First-principles data

## Se8TeO3 in C2, monoclinic
DFT-HSE06 results
reflectivity at 589 nm: 38.48 %
refractive index n (λ = 589 nm): 4.157
optical extinction coefficient at a wavelength of 589 nm: 0.657
refractive index n (λ = 193 nm): 1.324
optical extinction coefficient at a wavelength of 193 nm: 1.513

## ZnAl5 in P2/m, monoclinic
DFT-PBEsol results
reflectivity at 589 nm: 90.11 %
refractive index n (λ = 589 nm): 1.380
optical extinction coefficient at a wavelength of 589 nm: 7.080
refractive index n (λ = 193 nm): 0.121
optical extinction coefficient at a wavelength of 193 nm: 2.219

## Pd3Si4 in C2/m
r2SCAN-L results
reflectivity at 589 nm: 53.52 %
refractive index n (λ = 589 nm): 3.176
optical extinction coefficient at a wavelength of 589 nm: 3.145
refractive index n (λ = 193 nm): 1.609
optical extinction coefficient at a wavelength of 193 nm: 2.216

## Cs2AgCuCl6 in I4/mmm
DFT-r2SCAN results
reflectivity at 589 nm: 14.19 %
refractive index n (λ = 589 nm): 1.118
optical extinction coefficient at a wavelength of 589 nm: 0.852
refractive index n (λ = 193 nm): 2.000
optical extinction coefficient at a wavelength of 193 nm: 0.301

## NbMoSiGe3 in Amm2, orthorhombic
DFT-PBEsol results
reflectivity at 589 nm: 56.55 %
refractive index n (λ = 589 nm): 4.820
optical extinction coefficient at a wavelength of 589 nm: 3.241
refractive index n (λ = 193 nm): 1.860
optical extinction coefficient at a wavelength of 193 nm: 3.837

## Ba2Mg6Ge3 in P-62m
DFT-PBEsol results
reflectivity at 589 nm: 55.27 %
refractive index n (λ = 589 nm): 3.607
optical extinction coefficient at a wavelength of 589 nm: 3.321
refractive index n (λ = 193 nm): 0.586
optical extinction coefficient at a wavelength of 193 nm: 1.614

## ordered Zr0.5Ti2.5O4 in Cmmm, orthorhombic
DFT-PBEsol results
reflectivity at 589 nm: 79.15 %
refractive index n (λ = 589 nm): 0.654
optical extinction coefficient at a wavelength of 589 nm: 3.133
refractive index n (λ = 193 nm): 2.593
optical extinction coefficient at a wavelength of 193 nm: 0.874

## ScInMnMoO6 in R3, rhombohedral
DFT-PBEsol results
remark: doubtful: two programs disagree under PBEsol
reflectivity at 589 nm: 17.89 %
optical extinction coefficient at a wavelength of 589 nm: 0.320

## CuAlF6 in R-3, rhombohedral, neutral Cu vacancy (V_Cu), 32-atom cell
DFT-PBEsol results
reflectivity at 589 nm: 26.19 %
refractive index n (λ = 589 nm): 1.511
optical extinction coefficient at a wavelength of 589 nm: 1.372
refractive index n (λ = 193 nm): 1.218
optical extinction coefficient at a wavelength of 193 nm: 0.007

## strontium zirconate in Pmc2_1, orthorhombic
HSE06+BSE results
reflectivity at 589 nm: 13.98 %
refractive index n (λ = 589 nm): 2.194

## Nb3AlC in Cmcm, orthorhombic
DFT-PBEsol results
reflectivity at 589 nm: 51.56 %
refractive index n (λ = 589 nm): 3.553
optical extinction coefficient at a wavelength of 589 nm: 2.934
refractive index n (λ = 193 nm): 1.964
optical extinction coefficient at a wavelength of 193 nm: 2.051

## ZrVB4 in P6/mmm, hexagonal
DFT-r2SCAN results
reflectivity at 589 nm: 52.39 %
refractive index n (λ = 589 nm): 2.631
refractive index n (λ = 193 nm): 1.924
optical extinction coefficient at a wavelength of 193 nm: 1.737

## MoVPt2Se8 in P2, monoclinic
r2SCAN+rVV10 results
remark: doubtful
reflectivity at 589 nm: 42.44 %
refractive index n (λ = 589 nm): 3.776
optical extinction coefficient at a wavelength of 589 nm: 1.852
refractive index n (λ = 193 nm): 1.607
optical extinction coefficient at a wavelength of 193 nm: 1.564

## Ca2MgTl4Al2 in C2/m, monoclinic
DFT-r2SCAN results
reflectivity at 589 nm: 66.64 %
refractive index n (λ = 589 nm): 2.803
optical extinction coefficient at a wavelength of 589 nm: 4.376
refractive index n (λ = 193 nm): 0.456
optical extinction coefficient at a wavelength of 193 nm: 1.867

## MgYGaS4 in Imma, orthorhombic, neutral Mg antisite on the Ga site (Mg_Ga), 28-atom cell
vdW-DF2 results
reflectivity at 589 nm: 19.20 %
refractive index n (λ = 589 nm): 2.557
optical extinction coefficient at a wavelength of 589 nm: 0.078
refractive index n (λ = 193 nm): 2.515
optical extinction coefficient at a wavelength of 193 nm: 1.648

## ordered Mg0.75Cd1.25Si in P-43m, cubic
MS-PBEl results
reflectivity at 589 nm: 56.09 %
optical extinction coefficient at a wavelength of 589 nm: 2.863
optical extinction coefficient at a wavelength of 193 nm: 2.019

## TiCu2Al in Fm-3m
DFT-r2SCAN results
reflectivity at 589 nm: 42.13 %
refractive index n (λ = 589 nm): 2.588
optical extinction coefficient at a wavelength of 589 nm: 2.240
refractive index n (λ = 193 nm): 1.423
optical extinction coefficient at a wavelength of 193 nm: 2.757

## Zr5TiO8 in Cmmm
DFT-r2SCAN results
reflectivity at 589 nm: 63.16 %
refractive index n (λ = 589 nm): 2.135
optical extinction coefficient at a wavelength of 589 nm: 3.654
refractive index n (λ = 193 nm): 2.096
optical extinction coefficient at a wavelength of 193 nm: 0.437

## In5BAs6 in Pm
DFT-PBEsol results
reflectivity at 589 nm: 39.76 %
refractive index n (λ = 589 nm): 3.922
optical extinction coefficient at a wavelength of 589 nm: 1.347
refractive index n (λ = 193 nm): 1.009
optical extinction coefficient at a wavelength of 193 nm: 2.374

## CoAg3Ti3Al in C222
DFT-PBEsol results
reflectivity at 589 nm: 57.08 %
refractive index n (λ = 589 nm): 3.358
optical extinction coefficient at a wavelength of 589 nm: 3.507
refractive index n (λ = 193 nm): 1.623
optical extinction coefficient at a wavelength of 193 nm: 2.195

## Zr2MoO6 in C2/m, monoclinic
DFT-PBEsol results
reflectivity at 589 nm: 20.60 %
refractive index n (λ = 589 nm): 2.596
optical extinction coefficient at a wavelength of 589 nm: 0.384
refractive index n (λ = 193 nm): 2.381
optical extinction coefficient at a wavelength of 193 nm: 1.001

## Cd3HgS4 in Pm-3m
mTASK results
reflectivity at 589 nm: 21.14 %
refractive index n (λ = 589 nm): 2.697
refractive index n (λ = 193 nm): 1.422
optical extinction coefficient at a wavelength of 193 nm: 2.135

## BaSrRu2O6 in Imm2, orthorhombic
DFT-PBEsol results
remark: doubtful: two programs disagree under PBEsol
reflectivity at 589 nm: 14.18 %
optical extinction coefficient at a wavelength of 589 nm: 0.636
optical extinction coefficient at a wavelength of 193 nm: 1.125

## Cd2Hg4S3Se3 in Cm, monoclinic
v2-sregTM results
reflectivity at 589 nm: 27.77 %
refractive index n (λ = 589 nm): 3.016
optical extinction coefficient at a wavelength of 589 nm: 0.757
refractive index n (λ = 193 nm): 2.047
optical extinction coefficient at a wavelength of 193 nm: 1.433